First-principles data

DFT-r2SCAN gives the neutral point defect Vac$_{\mathrm{Ge}}$ in nickel digermanide (NiGe$_2$) [Cmce, No. 64] (lattice site 8e, (x, y, z) = (0.25, 0.24, 0.25), at the Ge-rich chemical potential) a formation energy without structural relaxation of 0.82 eV and a change in total magnetic moment of 0.0 μB.
r²SCAN with HSE06 band edges gives the point defect Vac$_{\mathrm{S}}$ in Sr$_2$Bi$_2$O$_2$S$_3$ [C2/m, No. 12] (Wyckoff position 4i (0.37, 0, 0.29), at the chemical potential limit that most favours the defect) (remark: further charges may be stable) a formation energy at the VBM for charge state +2 of -0.61 eV, a formation energy at the VBM for charge state +1 of 0.60 eV, a formation energy at the VBM for charge state 0 of 1.66 eV, a formation energy at the VBM for charge state -1 of 3.66 eV and a formation energy at the VBM for charge state -2 of 5.13 eV.
DFT-HSE06 predicts that the (010) face of thallium pentaphosphide (TlP$_5$) [Pmc2$_1$, No. 26] (top layer Tl, then P, from the bulk band edges) has an electron affinity χ of 3.3 eV.
DFT-r2SCAN gives F$_{\mathrm{i}}$ diffusion in alumina (Al$_2$O$_3$) [R$\bar{3}$c, No. 167] (corundum, 1- charge state) a migration barrier for 3D diffusion of 2.41 eV.
DFT-HSE06 gives the P$_{\mathrm{C}}$–P$_{\mathrm{Si}}$ complex in 4H-silicon carbide a binding energy E$_b$ (positive if bound) for P$_{\mathrm{C}}^{•}$ + P$_{\mathrm{Si}}^{•}$ -> (P$_{\mathrm{C}}$–P$_{\mathrm{Si}}$)$^{••}$ of -0.41 eV and a binding energy E$_b$ (positive if bound) for P$_{\mathrm{C}}^{•}$ + P$_{\mathrm{Si}}^{•}$ + 2 e⁻ -> (P$_{\mathrm{C}}$–P$_{\mathrm{Si}}$)$^{×}$ of 0.94 eV.
r²SCAN with HSE06 band edges predicts that the point defect Si$_{\mathrm{Al}}$ in tricalcium aluminate (Ca$_3$Al$_2$O$_6$) [I4/mmm, No. 139] (defect formation energy minimized over growth conditions) has a formation energy at the VBM for charge state +1 of -1.79 eV.
DFT-r2SCAN gives the neutral point defect Vac$_{\mathrm{Mo}}$ in Ba$_3$Mo$_2$O$_9$ [R$\bar{3}$c, No. 167] (molybdenum-rich environment) a formation enthalpy of 11.8 eV.
DFT-HSE06 gives the C$_{\mathrm{O}}$–Hf$_{\mathrm{Si}}$ complex in α-quartz silica (remark: C_O–Hf_Si(+1) may not be converged; the host may rearrange around C_O–Hf_Si(+1)) a binding energy E$_b$ (positive if bound) for C$_{\mathrm{O}}^{•}$ + Hf$_{\mathrm{Si}}^{×}$ -> (C$_{\mathrm{O}}$–Hf$_{\mathrm{Si}}$)$^{•}$ of 0.92 eV.
PBE0 gives the La$_{\mathrm{Hf}}$–Ta$_{\mathrm{Hf}}$ complex in ordered Hf$_{0.5}$Zr$_{0.5}$O$_2$ [Pc, No. 7] (ordered alloy) (remark: some electrons of La_Hf–Ta_Hf(-3) may be the host's own; some electrons of La_Hf–Ta_Hf(-4) may be the host's own) an ε(3-/4-) − E$_v$ of 5.67 eV.
r²SCAN with HSE06 band edges predicts that Ti on Nb's site in Ba2GaNbO6 [Fm-3m] has a no. of unpaired e⁻ (charge +1) of 0.00, a no. of unpaired e⁻ (charge 0) of 1 and a no. of unpaired e⁻ (charge -1) of 0.00.
DFT-HSE06 predicts that the point defect H$_{\mathrm{i}}$ in hafnium trisulfide (HfS$_3$) [Cmcm, No. 63] has an ε(1+/1-) − E$_v$ of 1.04 eV and an E$_c$ − ε(1+/1-) of 0.75 eV.
DFT-r2SCAN predicts that the (010) LaSi$_3$N$_5$ surface [P2$_1$2$_1$2$_1$, No. 19] (top layer N, then Si) has an outward displacement of the outermost N atoms relative to the slab centre of -0.09 Å.
DFT-r2SCAN predicts that the (10$\bar{1}$1) BaIr$_2$O$_6$ surface [P$\bar{3}$1m, No. 162] (top layer 2 O, then Ir) has a site-projected magnetic moment of the outermost Ir atoms of 0.45 μB.
r²SCAN with HSE06 band edges predicts that the point defect Vac$_{\mathrm{N}}$ in Al$_5$C$_3$N [P6$_3$/mmc, No. 194] (defect formation energy minimized over growth conditions) (remark: further charges may be stable) has a ΔH$_f$ (E$_F$ = E$_{VBM}$ + E$_g$/2) of 0.81 eV.
DFT-r2SCAN gives CeNiSn [Pnma] a Ce spin moment magnitude (with SOC) of 0.85 μB.
DFT-HSE06 gives the point defect H$_{\mathrm{i}}$ in Be$_2$SnGeP$_4$ [I$\bar{4}$, No. 82] an ε(1+/1-) − E$_v$ of 1.38 eV and an E$_c$ − ε(1+/1-) of 0.25 eV.